Simulation summary

When orthorhombic Pb3Ge3Si4 (space group #44) is calculated with MACE-MPA-0 (machine-learned potential) (remark: doubtful: it relaxed to a cell whose proportions differ from the given one's by over 8%), the enthalpy of formation is 0.2 eV per atom.
When orthorhombic La2MnSbO7 (space group #74) is calculated with PBE+U, the enthalpy of formation is -2.9 eV per atom.
We ran DFT-PBE on orthorhombic AuCuSn8 (space group #21) and found that its enthalpy of formation is 0.0 eV per atom.
When CaZrO3 (space group P4mm) is calculated with DFT-PBE, the enthalpy of formation is -3.2 eV per atom. As measured, CaZrO3 (Pnma) has a formation enthalpy of -1766.9 kJ/mol, or -3.6625 eV/atom (298 K).
We ran DFT (r2SCAN) on rhombohedral CdSnSeTe (space group #160) (remark: doubtful: it includes the strain energy of another functional's geometry) and found that its enthalpy of formation is -0.4 eV per atom.
We ran rev-vdW-DF2 on trigonal PbSi2C2Sn (space group #156) (remark: doubtful: it includes the strain energy of another functional's geometry) and found that its enthalpy of formation is 0.5 eV per atom.
We ran DFT (r2SCAN) on monoclinic TaNb2W3 (space group #12) and found that its enthalpy of formation is -0.1 eV per atom.
When orthorhombic Ni2CuSn (space group #38) is calculated with PET-OMat-S (machine-learned potential), the enthalpy of formation is -0.1 eV per atom.
When trigonal ordered Hg0.5Zn0.5S0.75Se0.25 (space group #156) is calculated with PBE+D3, the enthalpy of formation is -0.5 eV per atom.
When tetragonal HfS2 (space group #137) is calculated with DFT-PBE, the enthalpy of formation is -1.3 eV per atom.
When cubic Ta4CN3 (space group #221) is calculated with DFT (r2SCAN), the enthalpy of formation is -0.9 eV per atom.
When rhombohedral AsGaSe2Te (space group #160) is calculated with r2SCAN+D3(BJ), the enthalpy of formation is -0.2 eV per atom.
We ran DFT-PBE on tetragonal ordered AgI0.5Br0.5 (space group #129) and found that its enthalpy of formation is -0.3 eV per atom.
When orthorhombic Na2O (space group #62) is calculated with MACE-MPA-0 (machine-learned potential), the enthalpy of formation is -1.2 eV per atom. Experimentally, Na2O (Fm-3m) has a formation enthalpy of -1.4509 eV/atom (298 K).
When monoclinic ordered In0.2Ga0.6Al0.2P0.2As0.8 (space group #8) is calculated with MACE-MPA-0 (machine-learned potential), the enthalpy of formation is -0.4 eV per atom.
When trigonal ordered InSe0.75S0.25 (space group #156) is calculated with PBE+D3(BJ), the enthalpy of formation is -0.5 eV per atom.
When hexagonal TaVC2 (space group #174) is calculated with DFT (r2SCAN), the enthalpy of formation is -0.1 eV per atom.
When orthorhombic Pd3Ag3Sn2 (space group #25) is calculated with DFT-PBEsol (remark: doubtful: it includes the strain energy of another functional's geometry), the enthalpy of formation is -0.2 eV per atom.
When tetragonal V2TeO6 (space group #136) is calculated with PBE+U, the enthalpy of formation is -2.2 eV per atom.
When hexagonal CdSnS2 (space group #187) is calculated with rev-vdW-DF2, the enthalpy of formation is -0.4 eV per atom.
When Cd2HfSnO6 (space group I4/m) is calculated with RPBE (remark: doubtful: it includes the strain energy of another functional's geometry), the enthalpy of formation is -1.7 eV per atom.
When orthorhombic TaVO5 (space group #25) is calculated with DFT (LDA), the enthalpy of formation is -2.8 eV per atom.
We ran PET-OMat-S (machine-learned potential) on Fe3Co2Ni (space group P4/mmm) and found that its enthalpy of formation is 0.0 eV per atom.
When orthorhombic RbLaAl2Ge2 (space group #25) is calculated with DFT (r2SCAN) (remark: doubtful: it includes the strain energy of another functional's geometry), the enthalpy of formation is -0.3 eV per atom.
When SnS (space group Pnma) is calculated with DFT (LDA), the enthalpy of formation is -0.5 eV per atom. In the lab, it shows a formation enthalpy of -100 kJ/mol (298 K).
We ran PET-OMat-S (machine-learned potential) on MoNb5N6 (space group P-6m2) and found that its enthalpy of formation is -0.9 eV per atom.
We ran PBE+U on monoclinic FeCo3Cr2O8 (space group #8) and found that its enthalpy of formation is -1.6 eV per atom.
When HfSnSi2O8 (space group I-4m2) is calculated with DFT (LDA) (remark: doubtful: it includes the strain energy of another functional's geometry), the enthalpy of formation is -3.0 eV per atom.
We ran DFT-PBEsol on PbSiC2 (space group P3m1) (remark: doubtful: it includes the strain energy of another functional's geometry) and found that its enthalpy of formation is 0.9 eV per atom.
We ran MACE-MPA-0 (machine-learned potential) on monoclinic Pb2SnSeTe2 (space group #8) and found that its enthalpy of formation is -0.4 eV per atom.
When ZrTaGe2Si2 (space group C2) is calculated with SevenNet-0 (machine-learned potential), the enthalpy of formation is -0.4 eV per atom.
When monoclinic ordered SnGe1.5Si0.5N4 (space group #5) is calculated with MACE-MPA-0+D3(BJ) (machine-learned potential), the enthalpy of formation is -0.2 eV per atom.